Computed values

Crystal, System, Theory, Remark, Result
a shorted capacitor of polar (Pca21) Hf0.5Zr0.5O2 (001) between Si-ended MoSi2(001) electrodes, "8 cation planes thick, ordered alloy, tetragonal MoSi2 strained to fit the film, abrupt single-domain model, polarization counted from cubic fluorite", PBEsol with a finer k-mesh on r2SCAN+rVV10 geometries, the same calculation in r2SCAN+rVV10 missed its lab check; includes any change in the interface's bonding, ΔΦ_B for electrons (P away from electrode − P toward electrode) -0.92 eV
hydroxylated monoclinic ZrO2(-111) surface (4.5 bridging OH/nm²), "F atom (bonded to Xe, and to Zr of the surface) of intact adsorbed XeF2, coverage 0.75 per nm²", HSE06 ΔSCF on r2SCAN+rVV10 geometries, "not checked against measurements; at best metastable, as a reacted form is lower; less sure, as electrons probably drifted into a level that the hole pulls down", ΔBE(F 1s) vs. F bonded to Xe in XeF2(g) -1.25 eV
polar orthorhombic (Pca21) ZrO2 with N on 3.12% of the anion sites and compensating vacancies on 1.56% of the O sites, "(001) film at -2% biaxial strain, Zr32O61N2 cell, uniform polarization reversal with oxygen crossing the cation planes, through Pbcm", r2SCAN+rVV10, not checked against measurements, "polarization switching barrier 128.5 meV per formula unit; reaction energy of polarization switching, E_final − E_initial, without dopant rearrangement 19.6 meV per formula unit; half the switched polarization along c 65.2 μC cm⁻²"
Br-terminated Ge(100)-(2×1) (one Br per dimer atom), "etch step (*Ge)2(*GeBr)GeBr + MeOH(g) → (*Ge)2(*GeBr)Ge(OCH3) + HBr(g) (MeOH replacing Br), 1.28 nm² cell", transition-state theory on HSE06-D3(BJ)//r2SCAN+rVV10, r2SCAN+rVV10 missed its lab check on barriers; the saddle may be that of another motion, "log10 reaction rate (s⁻¹ per free site, from gas, 1 Torr, 25 °C) -13.2; log10 reaction rate (s⁻¹ per free site, from gas, 1 Torr, 250 °C) -7.2; log10 reaction rate (s⁻¹ per free site, from gas, 1 Torr, 600 °C) -3.8; log10 k (k in s⁻¹, reaction from the adsorbed state, 25 °C) -6.9; log10 k (k in s⁻¹, reaction from the adsorbed state, 250 °C) 0.2"